Computed values

MACE-MPA-0 (machine-learned potential) run on tetragonal iridium gallium oxide (IrGaO₄) in I4₁md, #109, neutral oxygen interstitial (Oᵢ), 24-atom supercell, referenced to the pure elements finished: energy of formation = 2.33 eV
BEEF-vdW run on hexagonal hafnium zinc indium carbide (Hf₄ZnInC₂) in P6̄m2, #187, neutral hafnium-on-zinc antisite defect (HfZn), 32-atom supercell, referenced to the pure elements (remark: doubtful: it includes the strain energy of another functional's geometry) finished: energy of formation = 0.58 eV
BEEF-vdW run on monoclinic thallium zinc chloride (TlZnCl₃) in Cc, #9, neutral vacancy on the chlorine sublattice (VCl) (site 2 of 3), 30-atom supercell, referenced to the pure elements (remark: doubtful: it includes the strain energy of another functional's geometry) finished: energy of formation = 3.43 eV
HSE06 run on rhombohedral ordered CdS₀.₅Se₀.₅ in R3m, #160, neutral vacancy on the selenium sublattice (VSe) (site 1 of 4), 48-atom supercell, referenced to the pure elements (remark: doubtful: it includes the strain energy of another functional's geometry) finished: energy of formation = 2.91 eV
optPBE-vdW run on AuCu2In in I-4m2, neutral Au vacancy, 36-atom cell, from the pure elements (remark: doubtful: it includes the strain energy of another functional's geometry) finished: energy of formation = 0.53 eV
HSE06 run on monoclinic gallium aluminum nitride (Ga₂AlN₃) in Pm, #6, neutral vacancy on the gallium sublattice (VGa) (site 4 of 4), 48-atom supercell, referenced to the pure elements finished: energy of formation = 7.82 eV
LDA run on tetragonal copper indium oxide (Cu₂InO₄) in I4₁/a, #88, neutral indium-on-copper antisite defect (InCu), 28-atom supercell, referenced to the pure elements (remark: doubtful: it includes the strain energy of another functional's geometry) finished: energy of formation = -0.95 eV
SevenNet-l3i5+D3(BJ) (machine-learned potential) run on trigonal ordered In₀.₆₂₅Ga₀.₃₇₅As in P3m1, #156, neutral gallium-on-indium antisite defect (GaIn) (site 3 of 3), 32-atom supercell, referenced to the pure elements finished: energy of formation = -0.20 eV
r²SCAN+rVV10 run on cubic lithium technetium fluoride (LiTcF₆) in Fm3̄m, #225, neutral vacancy on the technetium sublattice (VTc), 32-atom supercell, referenced to the pure elements finished: energy of formation = 17.66 eV
r²SCAN run on tetragonal Ti-Pd-Zn compound TiPd₂Zn₃ in P4mm, #99, neutral vacancy on the palladium sublattice (VPd) (next to 4 Pd, 1 Ti and 9 Zn), 24-atom supercell, referenced to the pure elements finished: energy of formation = 1.68 eV
r²SCAN run on W2MoS4Te2, neutral Te-on-S antisite (site 4 of 4) in a sheet, 27-atom cell, from the pure elements finished: energy of formation = 1.01 eV
r²SCAN+SOC run on monoclinic zirconium tungsten molybdenum sulfide (ZrW₂MoS₈) in Cm, #8, neutral lithium interstitial (Liᵢ), 24-atom supercell, referenced to the pure elements (remark: doubtful: it includes the strain energy of another functional's geometry) finished: energy of formation = -2.26 eV